Simulation summary

| compound | space group | method | formation energy [eV per atom] | expt. |
|---|---|---|---|---|
| K2LiGaAs2 | Cmce, orthorhombic | r2SCAN meta-GGA | -0.7 | - |
| CuIn4AlSe8 | P-42m, tetragonal | r²SCAN+rVV10 | -0.7 | - |
| Sr3Ge2B6O16 | P-1, triclinic | r2SCAN meta-GGA | -2.7 | - |
| chalcopyrite copper gallium telluride | - | r²SCAN+rVV10 | -0.3 | formation enthalpy = -168.2 kJ/mol, or -0.4358 eV/atom |
| LiGaPo2 | I-42d | r²SCAN+rVV10 | -0.5 | - |
| Ta6O | C2/m, monoclinic | r2SCAN meta-GGA | -0.6 | - |
| CrV(P2O7)2 | P1 | r²SCAN+U | -2.4 | - |
| LaPd2Si | Cmcm, orthorhombic | r2SCAN meta-GGA | -0.9 | - |
| KTlO2 | R-3m, rhombohedral | r²SCAN+rVV10 | -1.2 | - |
| LuBiO2 | R-3m | r2SCAN meta-GGA | -2.6 | - |
| LiGe3SbTe5 | R3m | HSE06+D3 | -0.2 | - |
| Li4Sm3Ge4 | Immm, orthorhombic | r2SCAN meta-GGA | -0.8 | - |
| CaPt2Zn4 | P4_2/mnm, tetragonal | r2SCAN meta-GGA | -0.7 | - |
| ordered InTe0.5Se0.5 | P-6m2, hexagonal | r²SCAN+rVV10 | -0.5 | - |
| PtAg3 | Pmmm | r2SCAN meta-GGA | 0.0 | - |
| Rb3Ta(O2)4 | I-42m | HSE06 hybrid DFT | -1.4 | - |